Calculated properties

Task: estimate the r2SCAN on HSE06 geometries result for a pair made of a Si-for-Hf substitution and a Ti-for-Hf substitution (Si_{Hf}–Ti_{Hf}) in monoclinic HfO2 (charge -1, spin 1/2, about C1 symmetry, nucleus: O with 1 Ti at 2.01 Å and 2 Hf at 2.06 to 2.10 Å, 2.01 Å from the atom with the most spin) (remark: in a test radical the isotropic part was over 25% off the all-electron value).
Answer: ¹⁷O A_iso 2.85 MHz and axial component of the ¹⁷O hyperfine tensor, (A∥ − A_iso)/2 -2.20 MHz